Computed values

Calculations on the Cu(Ge) defect in epsilon-Fe3Ge (1 in 6) with r2SCAN yield a substitution energy of 0.57 eV.

Calculations on the neutral Ta(Mo) defect in Mo2S8TaTi in P-6m2, No. 187 (36-atom cell, from the pure elements) with vdW-DF2 (remark: doubtful: it includes the strain energy of another functional's geometry) yield a defect formation energy of -0.50 eV.

With LAK, we obtain for Hf2NiPdSi2 in R3m, No. 160 a hole mass (harmonic mean over directions) of 0.585 m_e.

With LDA, we obtain for Ru5Ta4Zn(110) in P4/mmm, No. 123 (4.5 Å film) (remark: doubtful) a density of states within about 0.2 eV of the Fermi level of 0.729 states/eV per atom.

Calculations on Ge3Sn in C2, No. 5 with PBEsol yield a volume of 25.6 Å³ per atom.

Calculations on MnPd3PtZn3 in Pmmm with LDA (remark: doubtful: it includes the strain energy of another functional's geometry) yield an energy of formation of -0.45 eV per atom.

Calculations on Co substituting for Ag in NaY2AgSe4 in P2/m (1 in 4) with r2SCAN yield a substitution energy of 0.66 eV.

With HSE06, we obtain for fluorite-type F2Hg(110) (3.9 Å film) an electron affinity of 5.45 eV.

With AM05, we obtain for Ba2InZn(110) in Fm-3m, No. 225 (5.8 Å film) (remark: doubtful: it includes the strain energy of another functional's geometry) a surface energy of 0.62 J/m².

With r²SCAN+SOC, we obtain for AsHfPd(10-10) in P-62m, No. 189 (17.2 Å film) a work function of 3.91 eV.

With rev-vdW-DF2, we obtain for GeS2Se2Sn in P2_1/m, No. 11 a hole mass (harmonic mean over directions) of 0.551 m_e.

Calculations on Cs2PdTe2 in Pbam, No. 55 with PBEsol yield an energy of formation of -0.83 eV per atom.